DFT results

At the HSE06 level, a complex of a B dopant on a Ga site and a Ga interstitial (B_Ga–Ga_i) in wurtzite GaN in P63mc, hexagonal (charge 0, spin 1/2, about Cs symmetry, nucleus: Ga with 3 N at 1.93 to 1.95 Å and 1 B at 2.02 Å, 2.74 Å from the atom with the most spin) (remark: the isotropic part lacks core polarization) shows a ⁶⁹Ga principal hyperfine coupling constant (smallest in magnitude) of 834 MHz, a middle principal value of A(⁶⁹Ga) by magnitude of 835 MHz and a largest-magnitude principal value of the ⁶⁹Ga hyperfine tensor of 1021 MHz.
According to HSE06, a complex of a Hf dopant on a Ga site and a Mg dopant on a Ga site (Hf_Ga–Mg_Ga) in beta-Ga2O3 in C2/m, monoclinic (charge +1, spin 1/2, on the Ga site with 6 O at a mean 2.00 Å and the Ga site with 6 O at a mean 2.00 Å, about C1 symmetry, nucleus: Ga with 4 O at 1.81 to 1.92 Å, 1.92 Å from the atom with the most spin) (remark: the isotropic part lacks core polarization) has a ⁶⁹Ga principal hyperfine coupling constant (smallest in magnitude) of -71.2 MHz, a middle principal value of A(⁶⁹Ga) by magnitude of -76.0 MHz and a largest-magnitude principal value of the ⁶⁹Ga hyperfine tensor of -79.0 MHz.